Computed values

Compound; Space group; Case; Functional; Remark; Result
cubic double perovskite barium magnesium tungstate; -; K_Ba; r2SCAN with HSE06 band edges; further charges may be stable; emission width at 300 K (electron capture at charge 0) 0.66 eV
4H-silicon carbide; #186; S_C–Fᵢ; HSE06; -; "binding energy (positive if they attract) (Fermi level at the valence band's top) -0.52 eV; binding energy (positive if they attract) (Fermi level at mid-gap) 1.23 eV; binding energy (positive if they attract) (Fermi level at the conduction band's bottom) 0.56 eV; binding energy (positive if they attract) (between neutral defects) 3.69 eV"
ZnGeAsP; R3m; (10-11) surface, ending in As over Ge; r2SCAN; -; work function 5.2 eV
monoclinic HfO2; P21/c; N on O's site next to interstitial F; r2SCAN; "N_O–F_i(+3) can rearrange into a lower defect; the host may rearrange around N_O–F_i(+3); N_O–F_i can rearrange into a lower defect; F_i can rearrange into a lower defect"; binding energy (positive if they attract) (N_O(+4) + F_i(-1) → N_O–F_i(+3)) 2.38 eV
C4H6N8S2; P21/c; C vacancy, site 4e at 0.4 0.07 0.14, in equilibrium with the phases into which the crystal would decompose; r2SCAN+rVV10 with HSE06 band edges; -; formation energy with Fermi level in mid gap 0.67 eV
NaH₂AsO₄·H₂O; #11; (100) slab, terminated by a half-occupied layer of Na, with 2 O beneath; r2SCAN+rVV10; -; tensile surface stress averaged over directions 0.0 N/m
α-quartz silica; #154; C_Si–Mg_Si; r2SCAN; C_Si–Mg_Si can rearrange into a lower defect; "transition level above valence band (0/-1) 1.63 eV; transition level above valence band (-1/-2) 2.49 eV"
zinc telluride; #216; Te_Zn; r2SCAN+rVV10 with HSE06 band edges; -; emission width at 300 K (hole capture at charge -1) 0.39 eV
MnTi₂Se₆; #12; -; r2SCAN+rVV10; -; "exfoliation energy 20.6 meV/Å²; exfoliation energy 74 meV/atom; exfoliation energy from a better stacking 20.9 meV/Å²; layer states at Fermi level 0.18 per eV per atom; layer band overlap 0.21 eV"
diamond-cubic germanium; #227; Bi_Ge–Sn_Ge; HSE06; -; binding energy (positive if they attract) (Bi_Ge(+1) + Sn_Ge(0) → Bi_Ge–Sn_Ge(+1)) -0.02 eV
NiNb₃S₆; #182; (0001) slab, Ni-terminated, with 3 S beneath and, on the other side, terminated by 3 S, with 3 Nb beneath; r2SCAN; -; "mean surface energy 0.59 J/m²; mean tensile surface stress averaged over directions -0.2 N/m"
Y₈Si₁₁; #44; dilute-limit P incorporation; r2SCAN; "it replaces Si; with a chemical potential of -0.2 eV for the replaced atom"; heat of solution from its element -0.91 eV
Mg3VO4; P2/c; (10-1) surface, ending in Mg3VO4 over Mg3VO4, from the bulk band edges; r2SCAN+U; -; ionization energy 2.5 eV
Zr₂TeSe₃; #9; -; r2SCAN+rVV10; -; formation energy -1.4 eV per atom
EuPdGa₃; #63; (001) slab, terminated by a half-occupied layer of EuPdGa, with 2 Ga beneath; r2SCAN; -; work function 3.6 eV
Cd0.639Pb0.361Se; P63mc; random alloy; r2SCAN+rVV10; The cell didn't keep the structure that is given, since its atoms moved up to 1.8 Å from their sites, so its values are those of a distorted form; volume 30 Å³ per atom
Pb₉O₄Br₁₀; #85; (110) slab, terminated by a half-occupied layer of Br, with PbBr beneath, from the bulk band edges; r2SCAN+rVV10; -; electron affinity 3.6 eV
monoclinic indium monoselenide; -; F_Se, growth conditions most conducive to defect formation; r2SCAN+rVV10 with HSE06 band edges; -; "formation energy with Fermi level at valence band top (charge +1) -0.15 eV; formation energy with Fermi level at valence band top (charge -1) 2.23 eV"
Ca2ScMoO6; P21/c; (010) surface, ending in O over O and Ca, from the bulk band edges; r2SCAN+U; -; electron affinity 4.0 eV
Cu3AsS4; P-43m; dilute Ni solute; r2SCAN; "it replaces As; with a chemical potential of -0.7 eV for the replaced atom"; heat of solution from its element -1.21 eV
RuGa3; P42/mnm; (001) surface, ending in half a plane of Ga over RuGa, from the bulk band edges; r2SCAN; -; ionization energy 4.5 eV
C10Cl8; P21/c; interstitial H; r2SCAN+rVV10 with HSE06 band edges; -; "unpaired electrons (charge +1) 0.00; unpaired electrons (charge 0) 1; unpaired electrons (charge -1) 0.00"
4H-BaRhO3; P63/mmc; (10-11) surface, ending in BaO2 (out of BaO3) over Ba; r2SCAN; -; work function 3.5 eV
MgCdSe₂; #115; Al_Mg, growth conditions most conducive to defect formation; r2SCAN+rVV10 with HSE06 band edges; -; formation energy with Fermi level in mid gap -0.48 eV